First-principles data

According to GGA-PBEsol, LiSr2AsO (P4/mmm) has an E_form of -1.71 eV per atom.
According to LAK, SnCd₃SSe₃ (R3m, rhombohedral) has a DOS within ~0.2 eV of E_F of 0.079 states/eV per atom.
At the r²SCAN+SOC level, Sc₃Zn₂Cd intermetallic (P4/mmm, tetragonal) shows a volume per atom of 19.6 Å3/atom.
At the GGA-PBEsol level, TiV₆Ga intermetallic (Amm2, orthorhombic) shows a DOS within ~0.2 eV of E_F of 1.222 states/eV per atom, a G_VRH of 44.19 GPa, a Young's modulus (Voigt–Reuss–Hill average) of 122.3 GPa, a Poisson's ratio from the Hill-averaged bulk and shear moduli of 0.383, a v_L (polycrystal) of 5.996 km/s and a transverse sound velocity v_t of the polycrystalline aggregate of 2.607 km/s.